Ta2MoCB2 in Pm
functional: MACE-MPA-0 (machine-learned potential)
volume: 11.5 Å³/atom